Computed values

Ti₆GaSn (Pmm2) was studied in DFT-PBEsol, where its enthalpy of formation equals -0.3 eV/atom.
NpOI (P4/nmm) was studied in r2SCAN+D3(BJ) (remark: doubtful), where its theoretical bandgap energy equals 0.0 eV.
Within r2SCAN+D3(BJ), Ga₄Al₄TeSe₇ (P3m1) (under biaxial strain of -1.5% in the (0001) plane) is found to have an electron effective mass of 0.61 m₀.
Within r2SCAN+rVV10, WSi₂ (Pnma) (under biaxial strain of -0.8% in the (001) plane) is found to have a theoretical bandgap energy of 0.0 eV. Measurements on WSi2 (hexagonal, P6222) find a band gap of 0.4 eV (film, thermal gap from intrinsic region above 800 K, metastable phase, sheet resistivity vs temperature).
Within DFT-PBEsol, NbNi₂ (Fd3̄m) (under biaxial strain of +0.8% in the (001) plane) is found to have a near-Fermi-level density of states (DOS, window half-width ≈ 0.2 eV) of 1.683 states/eV per atom, a strain energy of 1.350 meV per atom and a mean in-plane stress σ∥ (positive = tensile) of 2.455 GPa.
Within PET-OMat-S (machine-learned potential), NbAg₄ (I4/m) is found to have an enthalpy of formation of 0.3 eV/atom.
Within DFT-r2SCAN, BeAu₂GeSe₄ (Ama2) is found to have a near-Fermi-level density of states (DOS, window half-width ≈ 0.4 eV) of 0.373 states/eV per atom.
Ta4Ru (I4/m) was studied in DFT-HSE06, where its stiffness matrix element C33 equals 362.5 GPa, its stiffness matrix element C44 equals 94.52 GPa, its Poisson's ratio (Hill) equals 0.334, its longitudinal sound velocity vl (polycrystalline) equals 4.678 km/s, its polycrystalline transverse sound velocity equals 2.337 km/s and its Debye temperature ΘD from the average sound velocity equals 303.5 K.